Relaxed structures from a DFT study of Ga on Al's site at the Sb core of the 30° Shockley partial in AlSb (F-43m)

They can include metastable forms and reference structures, such as a clean host or a free molecule. Learned potentials proposed many of the starting structures, and made any amorphous part.

The defect in the dipole's cell (Al287GaSb288, charge -1, net moment 1 μB), relaxed in r2SCAN:
576
Lattice="23.3494 -21.4254 1.0394 22.1577 21.4254 -0.9375 0 0 17.4789" pbc="T T T"
Sb 13.614 10.253 -0.401
Al 16.156 11.134 -0.263
Al 31.299 11.163 -0.33
Sb 18.728 6.683 -0.214
Sb 26.313 6.674 -0.179
Al 21.258 7.565 -0.177
Al 28.827 7.565 -0.238
Sb 21.234 10.241 -0.19
Sb 28.796 10.238 -0.24
Al 23.76 11.13 -0.184
Sb 16.185 13.815 -0.233
Al 18.725 14.699 -0.153
Al 26.292 14.703 -0.177
Al 18.79 4.007 -0.143
Al 26.385 4.001 -0.12
Sb 23.769 13.807 -0.143
Sb 18.792 17.375 -0.058
Sb 26.341 17.38 -0.09
Al 16.462 0.449 0.028
Al 24 0.436 0.037
Al 21.332 18.281 -0.028
Sb 13.975 -0.474 0.078
Al 14.099 -3.141 0.277
Al 29.268 -3.117 0.251
Sb 31.912 -7.561 0.42
Sb 11.613 -4.055 0.447
Sb 34.464 -3.908 0.415
Al 11.645 -6.718 0.474
Al 34.444 -6.613 0.523
Sb 9.134 -7.605 0.644
Al 6.709 -3.148 0.776
Al 37.025 -3.065 0.912
Sb 6.914 -0.465 0.964
Al 4.404 0.456 1.047
Sb 44.881 -0.464 1.188
Al 42.388 0.449 1.245
Sb 4.635 3.131 1.325
Sb 37.192 -0.405 1.371
Al 7.199 4.004 1.395
Sb 7.248 6.687 1.499
Al 37.578 4.079 1.618
Sb 37.621 6.74 1.656
Al 9.798 7.546 1.695
Sb 12.416 3.09 1.824
Sb 35.071 3.26 1.809
Al 32.586 7.628 1.803
Sb 32.566 10.289 1.83
Al 12.345 11.173 1.759
Al 14.953 4 1.948
Sb 14.907 6.681 1.866
Sb 30.095 6.684 1.938
Sb 17.431 10.246 1.935
Al 30.158 4.007 2.003
Sb 22.524 6.67 2.016
Al 17.443 7.567 1.957
Al 25.045 7.557 2.007
Sb 25.013 10.229 1.998
Al 19.965 11.131 1.993
Al 27.531 11.115 1.955
Sb 19.984 13.809 2.033
Sb 27.519 13.784 1.997
Sb 32.739 -0.453 2.116
Sb 20.07 3.114 2.063
Sb 27.653 3.109 2.067
Al 22.593 3.997 2.078
Al 22.515 14.702 2.052
Sb 22.575 17.379 2.146
Al 25.105 18.287 2.12
Sb 25.302 -0.459 2.215
Al 20.21 0.443 2.222
Al 27.811 0.437 2.178
Al 12.721 0.458 2.225
Sb 17.696 -0.448 2.251
Sb 20.4 -18.296 2.4
Al 22.923 -17.392 2.366
Sb 22.994 -14.716 2.445
Al 22.99 -6.688 2.445
Sb 22.928 -4.015 2.369
Al 17.855 -3.12 2.385
Al 25.449 -3.13 2.377
Al 17.973 -13.804 2.505
Al 25.522 -13.823 2.458
Sb 17.978 -11.134 2.529
Sb 25.548 -11.146 2.484
Al 28.082 -10.263 2.532
Al 20.494 -10.248 2.482
Sb 20.471 -7.575 2.459
Sb 28.074 -7.585 2.499
Al 15.409 -6.694 2.534
Sb 15.352 -4.022 2.47
Sb 30.564 -4.011 2.477
Al 33.09 -3.076 2.53
Al 30.606 -6.689 2.58
Al 35.052 0.721 2.617
Sb 33.168 -11.18 2.688
Al 12.925 -10.25 2.652
Sb 12.896 -7.579 2.664
Sb 35.716 -7.554 2.74
Al 10.381 -3.281 2.702
Sb 10.398 -0.655 2.724
Al 7.873 -6.761 2.858
Sb 7.873 -4.105 2.945
Al 38.266 -6.699 2.981
Sb 38.325 -4.021 3.072
Al 40.888 -3.144 3.174
Sb 3.128 -0.454 3.22
Al 8.093 0.489 3.237
Al 0.622 0.454 3.291
Sb 41.144 -0.475 3.408
Al 38.649 0.398 3.51
Sb 8.472 3.124 3.61
Sb 38.802 3.098 3.751
Sb 11.07 6.619 3.919
Al 36.363 7.625 3.851
Al 11.064 3.913 3.955
Al 33.867 4.184 4.003
Sb 33.827 6.823 3.994
Al 13.606 7.553 4.028
Sb 13.612 10.25 3.971
Al 31.308 11.136 4.042
Al 28.831 7.567 4.129
Sb 28.795 10.237 4.13
Al 16.152 11.137 4.109
Sb 16.176 13.822 4.141
Sb 16.248 3.108 4.172
Sb 31.425 3.109 4.174
Al 18.782 3.998 4.229
Al 26.383 3.997 4.246
Sb 18.721 6.674 4.157
Sb 26.317 6.671 4.188
Al 21.252 7.559 4.194
Sb 21.23 10.235 4.18
Al 23.755 11.125 4.187
Sb 23.764 13.801 4.228
Al 18.717 14.701 4.221
Al 26.286 14.694 4.2
Al 31.52 0.413 4.325
Sb 23.872 3.107 4.27
Sb 18.778 17.378 4.322
Sb 26.329 17.372 4.289
Al 21.318 18.284 4.344
Sb 21.52 -0.454 4.396
Sb 29.021 -0.461 4.406
Al 16.406 0.44 4.425
Al 24.028 0.436 4.385
Sb 24.174 -18.292 4.542
Al 21.65 -3.125 4.54
Sb 13.875 -0.471 4.523
Al 19.146 -17.401 4.6
Al 26.715 -17.394 4.555
Sb 26.787 -14.715 4.643
Al 21.734 -13.825 4.636
Sb 24.261 -7.582 4.638
Al 19.202 -6.688 4.641
Sb 19.139 -4.016 4.566
Sb 26.731 -4.025 4.583
Al 29.256 -3.123 4.627
Sb 19.215 -14.721 4.672
Al 29.328 -13.831 4.714
Sb 21.753 -11.147 4.663
Sb 29.361 -11.145 4.731
Al 24.277 -10.257 4.664
Al 16.716 -10.25 4.721
Sb 16.69 -7.581 4.702
Al 26.789 -6.7 4.669
Al 14.09 -3.143 4.659
Sb 14.204 -11.141 4.806
Al 31.902 -10.254 4.848
Sb 31.916 -7.558 4.789
Sb 34.481 -3.907 4.779
Al 11.641 -6.735 4.887
Al 34.45 -6.612 4.889
Sb 11.608 -4.062 4.927
Sb 9.132 -7.627 5.024
Al 6.692 -3.158 5.171
Al 35.108 0.721 5.232
Al 37.063 -3.099 5.26
Sb 6.859 -0.476 5.383
Al 4.371 0.462 5.433
Sb 44.841 -0.458 5.559
Al 42.336 0.448 5.638
Sb 37.419 -0.472 5.718
Sb 4.624 3.134 5.703
Al 7.181 4.019 5.791
Al 37.603 4.082 5.95
Sb 7.242 6.698 5.875
Sb 37.628 6.743 6.011
Sb 35.113 3.236 6.131
Al 9.794 7.549 6.07
Al 12.343 11.175 6.13
Sb 12.39 3.036 6.217
Sb 14.895 6.659 6.24
Al 32.58 7.628 6.209
Sb 32.566 10.284 6.219
Al 14.935 3.971 6.326
Al 30.147 4.008 6.34
Sb 30.088 6.683 6.308
Al 17.434 7.554 6.327
Sb 17.425 10.235 6.302
Al 27.531 11.112 6.327
Sb 20.08 3.114 6.428
Sb 27.644 3.107 6.436
Al 22.601 3.998 6.446
Sb 22.528 6.671 6.383
Al 25.049 7.556 6.373
Sb 25.013 10.228 6.367
Al 19.96 11.122 6.362
Sb 19.98 13.799 6.4
Sb 27.518 13.781 6.372
Al 22.508 14.696 6.422
Sb 32.955 -0.392 6.471
Sb 22.562 17.372 6.512
Al 25.086 18.284 6.493
Sb 17.759 -0.459 6.577
Sb 25.272 -0.464 6.596
Al 20.257 0.444 6.564
Al 27.77 0.435 6.574
Al 22.913 -17.392 6.737
Sb 22.924 -4.018 6.738
Al 17.877 -3.13 6.746
Al 25.443 -3.133 6.747
Sb 20.387 -18.297 6.772
Sb 22.99 -14.715 6.815
Al 25.52 -13.821 6.828
Sb 20.469 -7.576 6.828
Al 22.988 -6.69 6.815
Sb 15.378 -4.04 6.827
Sb 30.588 -3.989 6.842
Al 12.637 0.402 6.769
Al 17.978 -13.803 6.869
Sb 17.979 -11.134 6.896
Sb 25.549 -11.142 6.853
Al 28.084 -10.257 6.906
Al 20.495 -10.248 6.85
Sb 28.082 -7.575 6.87
Al 15.428 -6.713 6.895
Al 30.617 -6.673 6.948
Al 33.12 -3.041 6.888
Al 12.941 -10.308 7.012
Sb 12.936 -7.655 7.013
Sb 33.167 -11.179 7.06
Sb 35.711 -7.552 7.113
Al 7.872 -6.763 7.232
Al 10.377 -3.275 7.202
Sb 7.865 -4.104 7.337
Al 38.258 -6.696 7.362
Sb 38.305 -4.014 7.468
Al 40.865 -3.132 7.554
Sb 3.086 -0.457 7.584
Al 0.6 0.459 7.645
Al 7.997 0.468 7.642
Sb 41.051 -0.454 7.814
Sb 10.373 -0.67 7.851
Al 38.547 0.478 7.96
Sb 8.457 3.106 7.985
Sb 38.781 3.153 8.134
Al 36.369 7.596 8.223
Al 11.055 3.915 8.332
Al 33.865 4.054 8.348
Sb 11.064 6.619 8.291
Sb 13.61 10.248 8.339
Sb 33.853 6.723 8.354
Al 13.602 7.551 8.398
Al 31.296 11.143 8.415
Sb 16.275 3.11 8.537
Sb 31.388 3.132 8.533
Sb 18.73 6.682 8.525
Al 28.826 7.556 8.502
Sb 21.23 10.238 8.55
Sb 28.792 10.227 8.501
Al 16.152 11.129 8.477
Sb 16.179 13.811 8.506
Al 31.601 0.47 8.614
Sb 23.874 3.106 8.642
Al 18.798 4.009 8.595
Al 26.386 3.998 8.618
Sb 26.311 6.67 8.56
Al 21.259 7.564 8.562
Al 23.756 11.125 8.557
Sb 23.758 13.8 8.6
Al 18.718 14.696 8.586
Al 26.278 14.694 8.571
Sb 29.092 -0.451 8.742
Sb 18.781 17.372 8.68
Sb 26.306 17.368 8.66
Al 21.317 18.281 8.711
Sb 14.106 -0.494 8.839
Sb 21.51 -0.455 8.774
Al 16.563 0.449 8.768
Al 24.013 0.434 8.766
Sb 24.167 -18.288 8.912
Al 26.705 -17.387 8.931
Sb 19.142 -4.021 8.939
Al 21.651 -3.126 8.911
Al 19.143 -17.392 8.976
Sb 19.211 -14.713 9.045
Sb 26.782 -14.709 9.013
Al 21.731 -13.82 9.007
Sb 21.752 -11.143 9.034
Al 24.277 -10.253 9.034
Sb 24.263 -7.577 9.008
Al 19.202 -6.693 9.013
Al 26.792 -6.692 9.038
Sb 26.738 -4.016 8.951
Al 14.137 -3.175 9.027
Al 29.267 -3.118 8.99
Al 29.326 -13.835 9.097
Sb 29.359 -11.149 9.106
Al 16.713 -10.262 9.092
Sb 16.692 -7.591 9.076
Sb 14.205 -11.168 9.186
Al 31.899 -10.255 9.22
Sb 31.911 -7.558 9.161
Al 11.689 -6.868 9.235
Sb 34.464 -3.906 9.155
Al 34.444 -6.611 9.263
Sb 11.707 -4.241 9.254
Sb 9.137 -7.628 9.394
Al 6.655 -3.138 9.543
Al 37.026 -3.063 9.651
Sb 6.715 -0.454 9.772
Al 4.26 0.478 9.819
Sb 44.854 -0.463 9.915
Al 42.369 0.452 9.976
Sb 37.197 -0.403 10.109
Sb 4.608 3.139 10.078
Al 7.187 3.987 10.178
Sb 7.241 6.675 10.254
Al 37.579 4.079 10.359
Sb 37.62 6.74 10.401
Al 9.79 7.544 10.444
Sb 35.071 3.259 10.55
Al 32.586 7.616 10.544
Al 12.342 11.172 10.499
Sb 12.441 3.065 10.566
Sb 14.912 6.679 10.605
Sb 32.571 10.274 10.571
Al 14.968 3.998 10.688
Al 30.157 4.002 10.743
Sb 30.093 6.677 10.679
Al 17.447 7.568 10.697
Al 25.05 7.56 10.746
Sb 17.43 10.246 10.674
Sb 25.016 10.233 10.737
Al 19.963 11.13 10.733
Al 27.535 11.12 10.695
Sb 27.528 13.789 10.735
Sb 10.444 -0.686 10.836
Sb 20.084 3.117 10.799
Sb 27.651 3.107 10.808
Al 22.602 4.002 10.815
Sb 22.53 6.675 10.754
Sb 19.976 13.806 10.773
Al 22.504 14.698 10.794
Sb 32.74 -0.451 10.857
Al 27.808 0.435 10.919
Sb 22.551 17.373 10.887
Al 25.073 18.283 10.867
Sb 17.783 -0.456 10.98
Sb 25.298 -0.459 10.957
Al 12.84 0.434 10.98
Al 20.27 0.448 10.956
Sb 20.391 -18.294 11.139
Al 22.911 -17.387 11.107
Sb 22.927 -4.014 11.11
Al 17.888 -3.129 11.123
Al 25.448 -3.129 11.116
Sb 22.987 -14.711 11.185
Al 17.973 -13.805 11.246
Al 25.516 -13.819 11.2
Sb 25.544 -11.142 11.224
Al 20.493 -10.248 11.223
Sb 20.47 -7.575 11.202
Sb 28.071 -7.582 11.241
Al 22.989 -6.688 11.186
Sb 15.394 -4.045 11.212
Sb 30.562 -4.01 11.217
Sb 17.977 -11.134 11.272
Al 28.078 -10.261 11.278
Al 15.433 -6.716 11.271
Al 30.604 -6.687 11.32
Al 33.089 -3.075 11.27
Sb 33.165 -11.182 11.429
Al 12.948 -10.321 11.397
Sb 12.949 -7.673 11.413
Al 10.425 -3.308 11.4
Al 35.055 0.719 11.358
Sb 35.715 -7.554 11.479
Al 7.882 -6.741 11.597
Al 38.264 -6.7 11.721
Sb 7.892 -4.08 11.678
Sb 38.323 -4.021 11.812
Al 40.886 -3.143 11.916
Al 8.175 0.391 11.91
Sb 3.021 -0.459 11.975
Al 0.547 0.462 12.038
Sb 41.146 -0.474 12.153
Al 38.651 0.398 12.253
Sb 8.514 3.049 12.343
Sb 38.8 3.1 12.495
Al 36.366 7.618 12.606
Al 11.088 3.903 12.694
Al 33.868 4.182 12.745
Sb 11.076 6.612 12.653
Sb 33.828 6.82 12.737
Sb 13.612 10.251 12.708
Al 13.608 7.555 12.765
Al 16.152 11.139 12.848
Al 31.309 11.139 12.777
Sb 16.274 3.115 12.907
Sb 31.425 3.109 12.915
Sb 18.732 6.683 12.895
Sb 26.318 6.672 12.928
Al 21.26 7.565 12.932
Al 28.832 7.568 12.869
Sb 21.234 10.24 12.919
Sb 28.798 10.238 12.868
Al 23.759 11.129 12.926
Sb 16.175 13.823 12.881
Al 26.287 14.701 12.933
Sb 23.873 3.109 13.012
Al 18.798 4.008 12.965
Al 26.384 3.998 12.987
Sb 23.766 13.804 12.965
Al 18.716 14.701 12.963
Sb 26.333 17.375 13.016
Sb 29.018 -0.46 13.148
Al 16.5 0.448 13.132
Al 24.032 0.438 13.134
Al 31.518 0.412 13.067
Sb 18.774 17.378 13.065
Al 21.313 18.284 13.09
Sb 14.025 -0.47 13.212
Sb 21.527 -0.451 13.156
Sb 24.157 -18.287 13.284
Al 19.142 -17.399 13.343
Al 26.698 -17.383 13.305
Sb 19.147 -4.015 13.319
Sb 26.728 -4.022 13.325
Al 21.656 -3.123 13.286
Sb 19.212 -14.719 13.416
Sb 26.779 -14.707 13.385
Al 21.731 -13.822 13.379
Sb 21.75 -11.144 13.406
Al 24.274 -10.255 13.406
Sb 24.258 -7.579 13.381
Al 19.205 -6.687 13.388
Al 26.786 -6.696 13.41
Al 14.11 -3.147 13.38
Al 29.254 -3.122 13.368
Al 29.325 -13.837 13.466
Sb 29.36 -11.15 13.474
Al 16.717 -10.25 13.468
Sb 16.694 -7.581 13.456
Sb 31.915 -7.558 13.529
Sb 34.481 -3.907 13.519
Sb 14.21 -11.151 13.576
Al 31.899 -10.254 13.589
Al 11.669 -6.774 13.585
Al 34.449 -6.613 13.629
Sb 11.649 -4.124 13.6
Sb 9.146 -7.625 13.752
Al 6.688 -3.124 13.896
Al 37.064 -3.099 14.001
Al 35.111 0.719 13.973
Sb 6.798 -0.444 14.067
Al 4.324 0.467 14.133
Sb 44.829 -0.46 14.328
Al 42.329 0.447 14.393
Sb 4.626 3.132 14.432
Sb 37.422 -0.473 14.461
Al 7.21 3.965 14.519
Sb 7.251 6.66 14.607
Al 37.604 4.082 14.697
Sb 37.629 6.743 14.766
Al 9.796 7.542 14.802
Sb 12.436 3.055 14.939
Sb 35.113 3.236 14.874
Al 32.58 7.636 14.949
Al 12.343 11.173 14.868
Sb 10.307 -0.625 15.01
Sb 14.911 6.678 14.974
Sb 30.089 6.687 15.048
Sb 17.432 10.246 15.041
Sb 32.567 10.293 14.958
Al 14.956 3.996 15.056
Al 30.147 4.011 15.081
Sb 22.531 6.675 15.124
Al 17.445 7.567 15.064
Al 25.052 7.561 15.113
Sb 25.019 10.235 15.106
Al 19.967 11.129 15.101
Al 27.537 11.125 15.063
Sb 19.986 13.805 15.14
Sb 27.532 13.796 15.101
Sb 32.956 -0.392 15.21
Sb 20.081 3.118 15.172
Sb 27.644 3.11 15.178
Al 22.601 4.001 15.187
Al 22.515 14.701 15.16
Al 25.104 18.286 15.224
Sb 25.27 -0.461 15.347
Sb 17.747 -0.448 15.345
Al 20.247 0.447 15.323
Al 27.768 0.437 15.319
Sb 22.576 17.376 15.251
Al 12.681 0.397 15.35
Sb 20.383 -18.297 15.515
Al 22.908 -17.391 15.482
Sb 22.922 -4.015 15.486
Al 17.87 -3.12 15.492
Al 25.442 -3.131 15.491
Sb 22.988 -14.713 15.557
Al 17.978 -13.8 15.614
Al 25.517 -13.819 15.572
Sb 17.978 -11.131 15.645
Sb 25.548 -11.14 15.594
Al 28.083 -10.254 15.645
Al 20.494 -10.246 15.596
Sb 20.467 -7.573 15.577
Sb 28.082 -7.573 15.608
Al 15.42 -6.696 15.64
Al 22.986 -6.688 15.559
Sb 15.371 -4.024 15.572
Sb 30.588 -3.989 15.582
Al 33.12 -3.041 15.628
Al 30.617 -6.672 15.687
Sb 33.167 -11.184 15.795
Al 12.934 -10.275 15.768
Sb 12.919 -7.615 15.772
Ga 10.382 -3.134 15.753
Sb 35.711 -7.554 15.852
Al 7.887 -6.733 15.953
Sb 7.912 -4.076 16.03
Al 38.259 -6.696 16.102
Sb 38.305 -4.015 16.21
Al 40.866 -3.134 16.298
Sb 3.124 -0.458 16.332
Al 8.222 0.406 16.253
Al 0.63 0.456 16.401
Sb 41.052 -0.457 16.569
Al 38.548 0.475 16.707
Sb 8.499 3.068 16.716
Sb 38.784 3.149 16.877
Al 11.069 3.922 17.04
Sb 11.075 6.625 17.021
Al 36.363 7.616 16.969
Al 33.866 4.06 17.088
Sb 33.853 6.731 17.094
Al 13.609 7.558 17.131
Sb 16.264 3.117 17.277
Sb 31.389 3.136 17.273
Al 31.603 0.473 17.353
Sb 23.871 3.108 17.385
Sb 21.492 -0.452 17.533
Sb 29.096 -0.45 17.482
Sb 24.177 -18.29 17.647
Al 19.144 -17.393 17.719
Al 26.717 -17.391 17.662
Sb 24.265 -7.577 17.748
Sb 19.129 -4.012 17.688
Sb 26.74 -4.016 17.691
Al 21.642 -3.123 17.657
Sb 19.213 -14.715 17.787
Sb 26.788 -14.713 17.752
Al 21.733 -13.821 17.75
Al 29.333 -13.84 17.818
Sb 29.362 -11.153 17.838
Sb 21.755 -11.144 17.775
Al 24.279 -10.253 17.775
Al 16.708 -10.249 17.837
Sb 16.679 -7.577 17.824
Al 19.193 -6.686 17.759
Al 26.794 -6.692 17.777
Sb 14.194 -11.142 17.939
Al 31.901 -10.257 17.956
